crystalline InGaZnO4 (R3m) containing 7.7×10²⁰ cm⁻³ of substitutional La on 6.25% of the Zn positions, crystalline, separate Ga and Zn layers, periodic dopants (q = 0), undoped r2SCAN cell, w/o SOC
functional: r²SCAN
remark: not checked against measurements
Fermi level above the conduction band edge: 0.974 eV

GaAlAs2 (P-4m2) with S on 1.56% of the As sites (3.4×10²⁰ cm⁻³), ordered alloy, periodic array of neutral dopants, at the undoped r2SCAN lattice, no spin-orbit coupling
functional: TASK on r²SCAN geometries
remark: not checked against measurements
Fermi level above the conduction band edge (undoped host with as many electrons in rigid bands): 0.369 eV
density of states at the Fermi level (undoped host with as many electrons in rigid bands): 2.9e+21 per eV per cm³

crystalline BP (F-43m) containing 3.12 C_B impurities per hundred B sites (1.3×10²¹ cm⁻³), without spin-orbit coupling, periodic arrangement of neutral dopant atoms, undoped bulk r2SCAN cell dimensions
functional: HSE06 on r²SCAN geometries
remark: not checked against measurements
Fermi level above the conduction band edge (undoped host with as many electrons in rigid bands): 0.310 eV
density of states at the Fermi level (undoped host with as many electrons in rigid bands): 6.9e+21 per eV per cm³

Zr-doped MgZnO2 (Pmc2₁), 6.25% Zr_Mg, 1.3×10²¹ cm⁻³, ordered alloy, periodically repeated neutral dopants, lattice constants fixed at the undoped r2SCAN values, no SOC
functional: LAK on r²SCAN geometries
remark: not checked against measurements
Fermi level above the conduction band edge (undoped host with as many electrons in jellium): 1.560 eV

substitutionally I-doped w-CdS (P6_3mc), I on 6.25% of the S sites, 1.2×10²¹ cm⁻³, periodic dopant array, charge state q = 0, cell fixed to the undoped r2SCAN+rVV10 lattice, no SOC
functional: LAK on r²SCAN geometries
remark: not checked against measurements
Fermi level above the conduction band edge (undoped host with as many electrons in rigid bands): 1.285 eV
density of states at the Fermi level (undoped host with as many electrons in rigid bands): 2.3e+21 per eV per cm³

In-doped wurtzite CdS (P6₃mc) with In on 1.39% of the Cd sites (2.8×10²⁰ cm⁻³), periodic dopant array, charge state q = 0, cell fixed to the undoped r2SCAN+rVV10 lattice, no SOC
functional: r²SCAN
remark: not checked against measurements
Fermi level above the conduction band edge (undoped host with as many electrons in jellium): 0.680 eV

anatase TiO2 (I41/amd) with Cl on 1.56% of the O sites (9.1×10²⁰ cm⁻³), periodic array of neutral dopants, at the undoped r2SCAN lattice, site symmetry m, no spin-orbit coupling
functional: r²SCAN
remark: not checked against measurements; another form is close in energy, and other methods may prefer it
Fermi level above the conduction band edge (undoped host with as many electrons in rigid bands): 0.317 eV
density of states at the Fermi level (undoped host with as many electrons in rigid bands): 5.3e+21 per eV per cm³

crystalline GaSb (F-43m) containing 6.25 Se_Sb impurities per hundred Sb sites (1.1×10²¹ cm⁻³), periodic dopant array, charge state q = 0, cell fixed to the undoped r2SCAN+rVV10 lattice, no SOC
functional: HSE06 on r²SCAN geometries
remark: not checked against measurements; the sampled k-points may miss some valleys
Fermi level above the conduction band edge (undoped host with as many electrons in jellium): 0.612 eV